## rearranged form of amorphous SiO2 with free OH, after adsorbing 4.1 HCl per nm², removal of one surface atom as SiCl4(g), 1.45 nm² cell
RPBE//r²SCAN+rVV10 results
remark: not checked against measurements; a rebuilt layer, which a real surface needn't reach; an upper bound; one patch of a glass that a learned potential made
removal energy of the most easily removed site found, with surface species providing any ligands: 0.20 eV

## inward hopping of F atoms at the NiSi(010) surface with Ni/Si termination, b < a < c, 1.7×10¹⁴ F atoms/cm², inward from the best on-surface site to the best site in the top 2.15 Å
rev-vdW-DF2 results
remark: not checked against measurements; rough, as the saddle is mainly a motion of other atoms; the saddle leads to a state with a displaced host atom
ΔE_ZPE (transition state minus initial state): -0.02 eV
pre-exponential factor at 300 °C: 3.1e+12 s⁻¹

## 4H-SiC (#186), Cr interstitial defect, 4H, q = +1, S = 1/2, phonon–free-carrier scattering neglected, isotropic average
r²SCAN + T-matrix and Boltzmann transport results
remark: this method missed its lab check on dopants that give free carriers; the defect's scattering is probably a little low; leaves out scattering by the defect's spin or reorientation
lattice thermal conductivity at 300 K for a defect concentration of 1 × 10¹⁷ cm⁻³: 428 W/m·K
phonon thermal conductivity at 300 K and a defect density of 1 × 10¹⁸ cm⁻³: 422 W/m·K
lattice thermal conductivity at 300 K for a defect concentration of 1 × 10¹⁹ cm⁻³: 374 W/m·K
300 K lattice thermal conductivity at a defect density of 1E20 cm-3: 225 W/m·K
κL at 300 K with 1 × 10²¹ defects/cm³: 91.0 W/m·K

## Rh(CH₂CHCH₂)₂ + O → Rh(CH₂CHCH₂) + CH₂CH(CH₂)O reaction with all species adsorbed on Rh(100)
r²SCAN+rVV10//rev-vdW-DF2 results
remark: this method puts whole depositions too far uphill
reaction energy with each species adsorbed separately: 0.70 eV

## SiO₂ film on Si₃N₄, added Sb atom (bonded to 3 N at 2.11 to 2.43 Å and 1 Si at 2.62 Å; 6.5 Å into the amorphous Si3N4 from the interface) at a Si dangling bond (backed by three N) with Sb in place of the Si (charge -2; 6.5 Å into the amorphous Si3N4 from the interface) in a stack
hybrid DFT (HSE06) results
remark: one small model of the interface; the defect has rebonded away from its first site
q_Sb (IAO, ground state): 0.74 e

## the reaction Mo((CH3)3CN)2(N(CH3)2)2* + O* → Mo((CH3)3CN)2(CH3NCH2)(N(CH3)2)* + OH* on Mo(321) precovered with 7.8 O per nm², 1.67 nm² cell
rev-vdW-DF2 results
remark: the layer rearranges into a higher form than its reference, and a lower one may exist
C-H bond length in the transition state (breaking bond): 1.43 Å
forming H-O bond distance at the TS: 1.23 Å
imaginary frequency of the transition state (magnitude, rigid slab): 1528 cm-1
net Bader charge of the adsorbate at the transition state: -1.89 e
ZPE correction to the forward barrier: -0.16 eV

## Si2N2O on Si(001), N atom (bonded to 3 Si at 1.76 to 1.78 Å; 2.4 Å from the defect's centre; 0.2 Å into the Si from the interface) at an O vacancy (charge 0; 0.5 Å into the amorphous Si2N2O from the interface) in a stack
HSE06 ΔSCF results
remark: atoms' shifts narrowly missed their lab check; one small model of the interface
ΔBE (N 1s, same atom, with defect minus without): 0.17 eV

## intermediate of the gas-phase ligand exchange Sc(acac)3 + BH3 → ScH(acac)2 + BH2OC(CH3)(CHC(CH3)(O)), singlet, with both the old and the new bonds; acac: acetylacetonate
PW6B95-D3(BJ)//ωB97X-D3(BJ) results
remark: not checked against measurements
enthalpy minus the summed enthalpies of the isolated reactants, all at 298 K: -97.3 kJ/mol